Formula	Symmetry	System	Theory	Result
monoclinic ordered AlP₀.₈₇₅As₀.₁₂₅	Cm	Sn_{Al} (site 5 of 8), with 12.5% tin	DFT (PBEsol)	calculated widest band gap in the vicinity of the Fermi level 0.292 eV; calculated energy separation between the highest filled and lowest empty states 0.000 eV
LiGaS2	-	(11-20) film, about 8 Å thick (on the ordered crystal's own axes), with O for the outermost S	DFT (PBEsol)	avg. NN distance r_NN 2.002 Å; height difference Δz between the highest and lowest atoms 5.440 Å; substituent–host nearest-neighbor distance in the film 1.726 Å